Computed values

| Compound | Symmetry | System | Method | Remark | Result |
|---|---|---|---|---|---|
| titanium monosilicide | Pnma, no. 62 | Os at the Si position (Os_Si), chemical potentials bounded by the elemental phases or spontaneous vacancy formation, competing compounds not considered | optB86b-vdW on r2SCAN geometries | not checked against measurements | defect formation energy of dissolved Os, Ti-rich chemical potentials, bulk Os reference 0.22 eV; defect formation energy of dissolved Os, Si-rich chemical potentials, bulk Os reference 1.76 eV |
| Fd-3m Ge_(1−x)Zn_x with x = 1.56% (6.8×10²⁰ substitutional Zn atoms per cm³) | - | periodic dopants in the neutral charge state, undoped r2SCAN lattice vectors, spin-orbit effects omitted, bottom of the conduction band taken at L | HSE06 on r2SCAN geometries | not checked against measurements | relative band velocity at EF (doped/undoped, with the dopant-array band-folding correction) 1.01; unfolded spectral weight at the Fermi wave vector kF 74 %; relative Zn weight in the band's Fermi-surface states 5.5 %; Fermi-surface band character from the original atom on the dopant site, before substitution 1.6 % |
| SiHCl2 on Si-terminated NiSi2(111) with 15.6 Ni atoms per nm² preadsorbed | - | 1.15 nm² of surface per periodic cell | rev-vdW-DF2 | this method missed its lab check on clean surfaces | formation energy referenced to gas-phase HCl, SiH4 and H2 -3.35 eV; adsorption energy difference from the bare surface (positive if weaker) -0.93 eV |
| amorphous gallium zinc oxide with an atomic Ga:Zn ratio of 1:2 | - | O atom (neighbours Ga at 1.81 Å (which has 4 O), Zn at 1.94 Å (4 O), Zn at 2.02 Å (4 O), Zn at 2.21 Å (4 O)), melt-quench model no. 4, without defects, 1 eV smearing, energy calibration from the experimental ZnO peak position | r2SCAN with half a core hole | such values missed their lab check; a learned potential made the glass | rising-edge energy at 0.25 Mb in the O K-edge absorption spectrum 532.42 eV; intensity-weighted mean energy of the O K-edge absorption (528–548 eV) 539.07 eV; energy of the 1st of 3 peaks in the oxygen K-edge X-ray absorption spectrum 535.1 eV; E_peak (O K-edge XAS, 2nd of 3 peaks) 537.4 eV; hν at O K-edge XAS peak 3 of 3 541.8 eV |
| hydroxylated monoclinic ZrO2(001), with 7.5 bridging OH per nm² | - | etch step *Zr + *OH + HCl(g) + H2O(g) → *Zr-Cl + H2O(g) + H2O(g) (HCl turning OH into H2O, with H2O as the proton's relay), 1.07 nm² cell | r2SCAN+rVV10 | not checked against measurements; a better way to the gas may need less | product desorption energy (total for both gas molecules) 2.01 eV |
| elemental silicon | - | Te–Sn defect pair (Te_Si–Sn_Si), charge +1, spin 1/2, about C3v symmetry, nucleus: Si with 4 Si at 2.35 to 2.36 Å, 4.49 Å from the atom with the most spin, mean of 3 alike | HSE | probably depends on the cell's size; the isotropic part lacks core polarization | ²⁹Si A-tensor principal component of least magnitude -13.2 MHz; ²⁹Si principal hyperfine coupling constant (intermediate in magnitude) -13.3 MHz; largest-magnitude principal value of the ²⁹Si hyperfine tensor -13.6 MHz |
| reaction Rh(Me-amd)(CO)2* → Rh(CH3NC(CH3)NCH2)(CO)2* + H* on Rh(111) precovered with 5.7 NH per nm² | - | 1.57 nm² cell, Me-amd: N,N'-dimethylacetamidinate | rev-vdW-DF2 | - | r(C···H) of the scissile bond in the transition structure 1.55 Å; ν‡ (magnitude of the imaginary frequency, fixed slab) 855 cm⁻¹; net adsorbate charge at the transition state from Bader analysis -0.66 e; ZPE difference between transition state and initial state -0.15 eV |
| free-standing (010) slab of polar orthorhombic (Pca21) Hf0.5Zr0.5O2 with 6 cation layers | - | c-axis polarization, alternating hafnium and zirconium planes, H2O uptake of 1 per 27 Å² per side | PBEsol on r2SCAN+rVV10 geometries | the same calculation in r2SCAN+rVV10 missed its lab check; the bare film is only metastable | ΔE per adsorbed H2O with respect to the clean film (negative when adsorption is favored) -1.828 eV |
| free-standing (100) slab of polar orthorhombic (Pca21) HfO2 with 6 cation layers | - | polar axis: c, adsorbed NH3: 2 per face, cell area: 25 Å² | r2SCAN+rVV10 | not checked against measurements; the lowest empty level may be a vacuum state; it may have no barrier to the lower form; sensitive to the arrangement of H; only metastable; the k-mesh can miss a band edge | Eea averaged over the two sides 0.47 eV; computed energy band gap (counting any surface states) 3.91 eV |
| cobalt disilicide (2 1 1) | Fm-3m, no. 225 | CaF2-type, Co site 0.09 Å beneath the outermost atom of a 16.3 Å slab, each surface terminated by Co and Si, cut across a 1.08 Å interplanar gap, relaxed in a 1×1 surface unit cell | r²SCAN | - | outward displacement from the ideal bulk position -0.30 Å; lateral atomic relaxation from the bulk-truncated position 0.59 Å; partial charge from Bader analysis -0.77 e; minimum Co-Si distance 2.164 Å |
| aluminum-doped Zn2SnO4 (P4122) with Al substituting on 3.12% of Zn sites (7.7×10²⁰ cm⁻³) | - | neutral charge state, periodic dopant images, 6 O nearest neighbours, cell held at the pristine r2SCAN lattice | r²SCAN | the same calculation in HSE06 missed its lab check | relative change in optical effective mass due to spin-orbit coupling for the undoped host with rigid bands at the same electron density 0.0 % |
| missing O atom with N added near the Al2O3/4H-SiC(0001) interface | - | 0.8 Å into a-Al2O3 from interface 1, Al2O3/4H-SiC(0001) (Si face) | HSE | one site in one model | total spin magnetization in charge state 0 1 μB; closest-neighbor bond length of the N atom, to Si, charge state 0 1.750 Å; intrinsic atomic orbital (IAO) partial charge of N in charge state 0 -0.70 e; largest local magnetic moment by Hirshfeld analysis, on N, charge state 0 0.74 μB |
| interstitial H near the interface of nitrided SiO2 on 4H-SiC(11-20) | - | 2.1 Å into the amorphous SiO2 from interface 1, bonded to 1 N at charge +1, bonded to 1 Si at charge -1 | HISS | one site in one model; a metastable level in HSE06; its rebonding leaves an atom further out short of a bond; the same calculation in HSE06 missed its lab check | Et − Ev (0/-1), 4H-SiC 2.21 eV |
| wolfram | Im-3m, no. 229 | substitutional V on the W site at the 1/2⟨111⟩ screw dislocation, dislocation with b = 1/2⟨111⟩ lying along ⟨111⟩, defect–image distance 8.2 Å along the line | GGA-PBEsol | - | shortest bond length of V at the dislocation core 2.64 Å; Löwdin atomic charge of V at the dislocation core 0.33 e; distance of the lowest-energy site from the dislocation core centre 3.0 Å; excess Voronoi volume of its most stable site in the clean dislocation core 1.4 % |
| tetragonal strontium titanium trioxide | I4/mcm, no. 140 | Ag at the Ti position (Ag_Ti), charge -2, spin 1/2, about Ci symmetry, nucleus: O with 1 Ti at 1.84 Å, 1 Ag at 2.07 Å and 4 Sr at 2.61 to 2.94 Å, 2.07 Å from the atom with the most spin, mean of 2 alike | HSE | some of the distortion may be the host's own | local p-channel spin population (PAW-sphere projection) 0.099 electrons |
| loss of one I atom from adsorbed CH3CH2I to the Ir(111) surface, leaving C2H5* and I*, at a fluorine precoverage of 11.6 atoms per nm² | - | 1.03 nm² of surface per periodic cell | harmonic transition-state theory on optB88-vdW//rev-vdW-DF2 | the same calculation in rev-vdW-DF2 missed its lab check on clean surfaces' barriers; any barrier to entering the layer is left out | log₁₀ of the reaction probability per gas-surface collision at 300 °C, without blocking by the layer 0.0 |
| reaction 8/3 Ti(CH3)Cl3(g) + 8/3 [Al(CH3)2Cl]2(g) → TiAl2(s) + 5/3 TiCl4(g) + 10/3 Al(CH3)Cl2(g) + 10 CH3(g) | - | - | optB88-vdW//rev-vdW-DF2 | this method missed its lab check, putting depositions too far uphill | ΔE_rxn (electronic) 20.81 eV; ΔG at 200 °C with each gas at 1 bar 13.19 eV; ΔG at 300 °C with each gas at 1 bar 11.82 eV; ΔG at 400 °C with each gas at 1 bar 10.47 eV |
| amorphous indium gallium oxide with an atomic In:Ga ratio of 3:1 | - | O atom (bonded to 4 In at 2.02 to 2.24 Å), defect-free, melt-quenched sample 6 | HSE06 on r2SCAN geometries | such values missed their lab check; a learned potential made the glass | ¹⁷O NMR quadrupolar coupling parameter C_Q -2.45 MHz |
| bixbyite yttrium sesquioxide | - | vanadium at the Y position, 6-fold O-coordinated Y site, mean distance 2.28 Å, total magnetic moment 0 μB for q = +2 and 1 μB for q = +1 | HSE | such values missed their lab check | PL FWHM (0 K, electron capture, initial charge +2) 0.58 eV |
| aqueous conversion of [Mg(C2H5O7P2)(H2O)4]⁻ (octahedral, singlet, ligand bound by 2 phosphoryl O, protonated at alcohol O and phosphoryl O) to [Mg(C2H5O7P2)(H2O)4]⁻ (octahedral, singlet, ligand bound by 1 alcohol OH and 1 phosphoryl O, protonated at coordinated alcohol O and phosphoryl O) | - | ligand, in any protonation state: 1-hydroxyethane-1,1-diphosphonate | PBE0-D3(BJ)/SMD//B3LYP-D4 with no outer waters | not checked against measurements | standard Gibbs free energy change at 25 °C 7.1 kJ/mol |
| diffusion of the Ti self-interstitial along the (131) twin boundary in C54 TiSi2 | - | axes ordered a < b < c | r²SCAN | not checked against measurements | segregation energy relative to the same defect in bulk TiSi2 (negative = favourable) -0.96 eV |
| the reaction AlHCl* → AlCl* + H* on Al-terminated Ni2Al3(10-11) | - | - | r2SCAN+rVV10//rev-vdW-DF2 | this method puts whole depositions too far uphill | ΔEr (each adsorbed species calculated separately) -0.19 eV |
| process SiHF3 + NH2OH → SiF3(ONH2) + H2 in the aqueous phase | - | un-ionized molecules at 1 M in pure water, without explicit solvation | PBE0-D3(BJ)/SMD//B3LYP-D4 | checked against only a few measurements | Gibbs free energy of reaction at 25 °C -59.1 kJ/mol |
| In2O3 with an amorphous structure | - | In atom (bonded to 6 O; 3.38 Å from the defect) at interstitial H (charge -1; as a hydroxyl; nearest metals In at 2.3 Å, In at 2.6 Å, In at 2.7 Å, In at 2.9 Å and In at 3.0 Å) | r²SCAN | such values missed their lab check, which had only other elements; a learned potential made the glass; metals trap two of the electrons, and in HSE06 such forms are almost never as stable as charge +1; includes a lasting rearrangement of the glass | indium-115 quadrupolar coupling C_Q 148 MHz; asymmetry parameter η of the electric field gradient tensor 0.84 |